Simulation summary

1. HgGeSe in P2₁/m, monoclinic, (010) face, film thickness 7.9 Å: HSE06 (remark: doubtful: it includes the strain energy of another functional's geometry) surface energy 0.06 J/m²
2. Fe-Ru-Pd-Ni compound FeRuPd₆Ni₄ in C2/m, monoclinic: HSE06 theoretical band gap 0.00 eV
3. Ti-Ni-Co compound TiNiCo₆ in Fm-3m, cubic: RPA@PBEsol (remark: doubtful: it includes the strain energy of another functional's geometry) formation energy -0.07 eV per atom
4. dysprosium rhodium silicide (DyRh₂Si₂) in I4/mmm, tetragonal, (100) face, film thickness 4.0 Å: PET-OMat-S (machine-learned potential) surface energy 1.78 J/m²
5. Cd6S4SeTe in R3: AM05 theoretical widest gap near the Fermi level 0.738 eV, theoretical gap between filled and empty levels 0.738 eV
6. Mg-Ni-In compound Mg₂Ni₃In₃ in P6₃/mcm, hexagonal, point defect Ni_Mg×, 32-atom simulation cell: HSE06 density of states within about 0.4 eV of the Fermi level 0.346 states/eV per atom
7. Fr2MgF4 in I4/mmm, (100) surface, 6.3 Å film: HISS theoretical band gap 6.19 eV
8. ordered Ba₀.₇₅Ca₀.₂₅O in Pm-3m, cubic: rigid-ion Morse (force field) bulk modulus 62 GPa
9. Mn-Bi compound Mn₂Bi₃ in R-3c, rhombohedral, (10-11) face, film thickness 8.5 Å: HSE12 largest spin moment on one atom 4.588 μB
10. barium gallium tantalum oxide (BaGaTaO₅) in C2/c, monoclinic, (010) face, film thickness 9.4 Å: r2SCAN surface energy 2.17 J/m²
11. ordered Ge₀.₉₃₇₅Si₀.₀₆₂₅ in Fmm2, orthorhombic: HSE06 theoretical widest gap near the Fermi level 0.819 eV, theoretical gap between filled and empty levels 0.819 eV
12. Ba2SrO3 in Fddd, S substituting for O (site 1 of 2), 1 in 12: TASK theoretical widest gap near the Fermi level 3.793 eV, theoretical gap between filled and empty levels 3.793 eV
13. HfTaSSe₃ in P3m1, trigonal, point defect Taᵢ×, 24-atom simulation cell: HSEsol density of states within about 0.4 eV of the Fermi level 0.351 states/eV per atom
14. Y-Pt-In compound Y₂PtIn in P4/mmm, tetragonal, (110) face, film thickness 10.0 Å: r2SCAN work function 3.36 eV
15. ordered Hf₀.₂Zr₀.₄Ti₀.₄N in I4mm, tetragonal: SevenNet-l3i5 (machine-learned potential) bulk modulus 255 GPa
16. rubidium tantalum chloride (Rb₂TaCl₆) in Fm-3m, cubic: r2SCAN formation energy -1.88 eV per atom [observed: Rb2TaCl6 (phase not stated): formation enthalpy -1669 kJ/mol (single crystal, 298 K)]
17. Ta-Nb-In compound TaNbIn in I4mm, tetragonal, (100) face, film thickness 6.9 Å: r2SCAN+rVV10+SOC work function 3.64 eV
18. CuIn₂AsTe₂ in I-4m2, tetragonal, (100) face, film thickness 4.4 Å: GAM (remark: doubtful: it includes the strain energy of another functional's geometry) surface energy 0.22 J/m²
19. Pt-Cu compound Pt₂Cu₃ in Pm, monoclinic, point defect Nᵢ×, 30-atom host supercell, Cu-rich regime: HSE06 (remark: doubtful: it includes the strain energy of another functional's geometry) formation energy 2.84 eV
20. SrPt2SnAs in P21/m: r2SCAN formation energy -0.85 eV per atom
21. Ni-Cu compound NiCu₈ in I4/mmm, tetragonal: PBEsol volume 11.2 Å³ per atom
22. Pt-Ni-Zn compound Pt₂NiZn in I4/mmm, tetragonal: MACE-MPA-0 (machine-learned potential) volume 14.0 Å³ per atom
23. NaHS in R3m, rhombohedral, point defect P_S, sublattice concentration 1/12: vdW-DF-C09 (remark: doubtful: it includes the strain energy of another functional's geometry) substitution energy 3.03 eV
24. W-Rh-Ga compound W₂Rh₉Ga in P4/mmm, tetragonal, point defect In_Ga, sublattice concentration 1/4: r2SCAN+D3(BJ)-ATM substitution energy 0.43 eV